clean Cu(111), Ta atom (bonded to 5 F, and to Cu of the surface) of intact adsorbed TaF5, adsorbed at an areal density of 1.14/nm²
functional: RPBE ΔSCF on r2SCAN+rVV10 geometries
remark: its lab check passed, but had no case like this; its calibration, in a metal, may not carry over; less sure for a transition metal in a compound
Ta 4f7/2 core-level binding energy relative to E_F (calibrated against one experimental peak): 26.45 eV

bare Ru(0001), tetrakis(ethylmethylamido)hafnium adsorbed on a full inhibitor layer of bis(dimethylamino)dimethylsilane (bound by SiMe2(NMe2)2 → SiC6H17N2* + ½ H2; 1.9 per nm²), 1.57 nm² cell
functional: rev-vdW-DF2//r2SCAN+rVV10
remark: not checked against measurements
adsorption energy for molecular (undissociated) adsorption, negative if favourable: -0.68 eV